First-principles data

PET-OMat-S (machine-learned potential) gives FeNi(010) (No. 65) (16.1 Å film) a surface energy per unit area of 2.37 J/m2.